{"compound": "monolayer SbI3 stacked on monolayer In2Se3-tet", "method": "r²SCAN+rVV10", "interlayer binding energy [meV/Å^2]": 10.47, "interlayer distance d [Å]": 3.641, "interlayer dipole step [eV]": -0.016}